DFT results

Cleavage through a sheet of Ru on Cu sites in the (111) plane of Cu (Fm-3m) (18.09 Ru per nm² or 1 per primitive cell of the plane, neutral cell, cut between atomic planes 2.06 Å apart) was studied in RPBE on rescaled r2SCAN geometries (remark: the same calculation in r2SCAN missed its lab check; may be of another magnetic state), where its change in relaxed work of separation per Ru atom (bulk-to-surface segregation energy, negative if embrittling) equals 0.25 eV and its relative change in relaxed W_sep vs. the pure crystal equals 31.1 %.